Computed values

## Ca1 Hf1 O6 Ru2 [R32]
PBEsol results
DOS within ~0.2 eV of EF: 0.536 states/eV per atom
spin polarisation in the vicinity of the Fermi level: -50.13 %
largest local spin magnetic moment μ_spin: 0.733 μB

## TaNbCN [R3m]
revTPSS results
DOS within ~0.2 eV of EF: 0.304 states/eV per atom
avg. Fermi velocity vF: 7.816 10⁵ m/s

## Mo1 N2 W1 [Imm2], ε_biax = +2.4% in the (001) plane
PBE results
DOS within ~0.2 eV of EF: 0.570 states/eV per atom
avg. Fermi velocity vF: 5.479 10⁵ m/s
strain energy Es: 25.99 meV atom⁻¹
average in-plane normal stress (+ tensile, − compressive): 16.72 GPa

## Fe5 Ni3 Pt2 [P4/mmm]
WC results
DOS within ~0.2 eV of EF: 0.712 states/eV per atom
spin polarisation in the vicinity of the Fermi level: -45.37 %
largest local spin magnetic moment μ_spin: 2.728 μB

## Cu3 Ni1 [Cmmm], 3 GPa
AM05 results
DOS within ~0.2 eV of EF: 0.496 states/eV per atom
avg. Fermi velocity vF: 5.557 10⁵ m/s

## TaNbAsP [Imm2], -0.8% biaxial strain in the (100) plane
PW91 results
remark: doubtful: the k-mesh, or the interpolation on it, may be too coarse
DOS within ~0.2 eV of EF: 0.148 states/eV per atom

## O4 Ti1 V1 [Cmmm], ε_biax = +2% in the (001) plane
LDA results
remark: doubtful: the average over energy may be far from the value at the Fermi level itself, and can even change the other way
DOS within ~0.2 eV of EF: 0.469 states/eV per atom

## B1 hafnium nitride, 6 GPa
PBE results
DOS within ~0.2 eV of EF: 0.298 states/eV per atom
avg. Fermi velocity vF: 11.13 10⁵ m/s

## Al2 Cu5 Pt1 [R-3m]
BLYP results
DOS within ~0.2 eV of EF: 0.258 states/eV per atom

## Ag2 Ba2 C1 Se1 [P-6m2], 1.5 GPa
RPBE results
remark: doubtful
DOS within ~0.2 eV of EF: 0.079 states/eV per atom

## CaZrPd2Pb [Cmmm]
revPBE results
DOS within ~0.2 eV of EF: 0.511 states/eV per atom

## Au3InBi [P2/m], -3% biaxial strain in the (001) plane
PBEsol results
remark: doubtful: the k-mesh, or the interpolation on it, may be too coarse
DOS within ~0.2 eV of EF: 0.334 states/eV per atom

## Hf2ZrTiN4 [P2/m], +2% biaxial strain in the (100) plane
PBEsol results
DOS within ~0.2 eV of EF: 0.357 states/eV per atom
average in-plane normal stress (+ tensile, − compressive): 9.569 GPa

## B2 ruthenium aluminide
PBE results
DOS within ~0.2 eV of EF: 0.805 states/eV per atom
avg. Fermi velocity vF: 5.487 10⁵ m/s

## Pt6GeTa [P4/mmm], at 1.5 GPa
PBE results
DOS within ~0.2 eV of EF: 0.585 states/eV per atom

## TiReS2Se2 [P-6m2]
LDA results
DOS within ~0.2 eV of EF: 0.883 states/eV per atom
spin polarisation in the vicinity of the Fermi level: 5.89 %
largest local spin magnetic moment μ_spin: 0.129 μB

## rock-salt lanthanum phosphide, ε_biax = -3% in the (001) plane
PBEsol+SOC results
remark: doubtful
DOS within ~0.2 eV of EF: 0.123 states/eV per atom

## Mo1 S2 Ta1 Te2 [P-6m2], under uniaxial strain of -0.8% in the [0001] direction
vdW-DF-cx results
DOS within ~0.2 eV of EF: 0.786 states/eV per atom
strain energy Es: 0.426 meV atom⁻¹
applied uniaxial stress (σ > 0 for tension): -0.508 GPa

## MnP-type PtGe [Pnma], +1.6% biaxial strain in the (001) plane, other dimensions held
PBEsol results
DOS within ~0.2 eV of EF: 0.250 states/eV per atom
strain energy Es: 8.972 meV atom⁻¹
average in-plane normal stress (+ tensile, − compressive): 5.541 GPa

## Ba2 F3 N3 Ru2 [Fmm2], under uniaxial strain of +0.8% in the [100] direction
PBE results
DOS within ~0.2 eV of EF: 0.186 states/eV per atom
strain energy Es: 0.211 meV atom⁻¹
applied uniaxial stress (σ > 0 for tension): 0.417 GPa

## C2 In1 Lu6 Zn1 [P4/mmm]
PBEsol+D3 results
DOS within ~0.2 eV of EF: 0.701 states/eV per atom

## N2 Ti1 Zr1 [P4/mmm], under uniaxial strain of +1.5% in the [001] direction
PBEsol results
DOS within ~0.2 eV of EF: 0.429 states/eV per atom
avg. Fermi velocity vF: 7.152 10⁵ m/s

## GaP (gallium phosphide) [I-4m2]
PBE results
DOS within ~0.2 eV of EF: 0.336 states/eV per atom
avg. Fermi velocity vF: 11.84 10⁵ m/s
relative energy vs. the sphalerite-type polymorph: 480.9 meV atom⁻¹

## MoCoSi [P-62m], +1.5% uniaxial strain along [11-20], other dimensions held
LDA results
DOS within ~0.2 eV of EF: 1.162 states/eV per atom

## NaMoSO [R3m]
PBE results
DOS within ~0.2 eV of EF: 0.416 states/eV per atom
avg. Fermi velocity vF: 4.463 10⁵ m/s

## Ge1 Si1 Ti1 [Fdd2]
r2SCAN+rVV10 results
DOS within ~0.2 eV of EF: 0.344 states/eV per atom

## Ge1 Ni2 Pd2 Si3 [Pm], +1% (001) biaxial strain, out-of-plane dimension fixed
BLYP results
DOS within ~0.2 eV of EF: 0.322 states/eV per atom

## Mo1 Se4 Sn1 [P2/m]
r2SCAN+rVV10 results
DOS within ~0.2 eV of EF: 0.495 states/eV per atom

## Au1 Li1 P2 Y1 [Pmmm]
PBE results
DOS within ~0.2 eV of EF: 0.428 states/eV per atom

## Cd2 Mg1 Ni1 O4 [P3m1]
PBEsol results
DOS within ~0.2 eV of EF: 0.228 states/eV per atom
spin polarisation in the vicinity of the Fermi level: -82.05 %
largest local spin magnetic moment μ_spin: 1.438 μB

## Co1 Ni2 Pd3 [C2/m]
PBEsol results
DOS within ~0.2 eV of EF: 1.257 states/eV per atom
spin polarisation in the vicinity of the Fermi level: -75.31 %
largest local spin magnetic moment μ_spin: 1.917 μB

## Zr2InC MAX phase
r2SCAN+rVV10 results
DOS within ~0.2 eV of EF: 0.258 states/eV per atom